Computed values

C substituting for Si at the Σ3 (112)[1-10] symmetric tilt grain boundary in fluorite CoSi2, areal solute density 0.96 atoms/nm²
functional: r²SCAN
shortest C-Co distance: 1.88 Å
shortest C-Si distance: 2.27 Å
Bader charge of the C solute: -0.96 e
expansion normal to the boundary, relative to the clean one: -0.05 Å